Calculated properties

the Boltzmann equation for a metal (r2SCAN, scaled by Ziman's formula, with PBEsol's spin-orbit correction) gives YTh₃C₂As₂ [No. 166] (spin-orbit: if heavy) a phonon-limited resistivity at 77 K by Ziman's formula in r2SCAN, with any correction for spin-orbit coupling of 14.03 μΩ cm.

the Boltzmann equation for a metal (r2SCAN, scaled by Ziman's formula, with PBEsol's spin-orbit correction) gives Ta₆GaAl₃ [No. 38] (spin-orbit: if heavy) a phonon-limited resistivity at 77 K by Ziman's formula in r2SCAN, with any correction for spin-orbit coupling of 3.01 μΩ cm.

the Boltzmann equation for a metal (r2SCAN, scaled by Ziman's formula, with PBEsol's spin-orbit correction) gives Ni3PtZn4 [P4/mmm] (spin-orbit: if heavy) a phonon-limited resistivity at 77 K by Ziman's formula in r2SCAN, with any correction for spin-orbit coupling of 0.78 μΩ cm.

the Boltzmann equation for a metal (r2SCAN, scaled by Ziman's formula, with PBEsol's spin-orbit correction) gives PbSc₃Te₆ [No. 148] (spin-orbit: if heavy) a phonon-limited resistivity at 77 K by Ziman's formula in r2SCAN, with any correction for spin-orbit coupling of 12.40 μΩ cm.

the Boltzmann equation for a metal (r2SCAN, scaled by Ziman's formula, with PBEsol's spin-orbit correction) predicts that Ti₂AuN MAX phase has a phonon-limited resistivity at 77 K by Ziman's formula in r2SCAN, with any correction for spin-orbit coupling of 4.10 μΩ cm.

the Boltzmann equation for a metal (r2SCAN, scaled by Ziman's formula, with PBEsol's spin-orbit correction) gives Pt₄TeSe₄ [No. 164] (spin-orbit: if heavy) a phonon-limited resistivity at 77 K by Ziman's formula in r2SCAN, with any correction for spin-orbit coupling of 10.28 μΩ cm.

the Boltzmann equation for a metal (r2SCAN, scaled by Ziman's formula, with PBEsol's spin-orbit correction) gives Pt5Te6 [R-3m] (spin-orbit: if heavy) a phonon-limited resistivity at 77 K by Ziman's formula in r2SCAN, with any correction for spin-orbit coupling of 5.26 μΩ cm.

the Boltzmann equation for a metal (r2SCAN, scaled by Ziman's formula, with PBEsol's spin-orbit correction) predicts that Ca₇LuPd₈ [No. 221] (spin-orbit: if heavy) has a phonon-limited resistivity at 77 K by Ziman's formula in r2SCAN, with any correction for spin-orbit coupling of 2.03 μΩ cm.

the Boltzmann equation for a metal (r2SCAN, scaled by Ziman's formula, with PBEsol's spin-orbit correction) gives La₃SnO [No. 221] a phonon-limited resistivity at 77 K by Ziman's formula in r2SCAN, with any correction for spin-orbit coupling of 8.70 μΩ cm.

the Boltzmann equation for a metal (r2SCAN, scaled by Ziman's formula, with PBEsol's spin-orbit correction) gives Pt₃TeSe₂ [No. 164] (spin-orbit: if heavy) a phonon-limited resistivity at 77 K by Ziman's formula in r2SCAN, with any correction for spin-orbit coupling of 4.45 μΩ cm.

the Boltzmann equation for a metal (r2SCAN, scaled by Ziman's formula, with PBEsol's spin-orbit correction) predicts that Pt₄AsTe₂ [No. 160] (spin-orbit: if heavy) has a phonon-limited resistivity at 77 K by Ziman's formula in r2SCAN, with any correction for spin-orbit coupling of 5.86 μΩ cm.

the Boltzmann equation for a metal (r2SCAN, scaled by Ziman's formula, with PBEsol's spin-orbit correction) gives Ta₅Ru₃ [No. 229] (spin-orbit: if heavy) a phonon-limited resistivity at 77 K by Ziman's formula in r2SCAN, with any correction for spin-orbit coupling of 6.18 μΩ cm.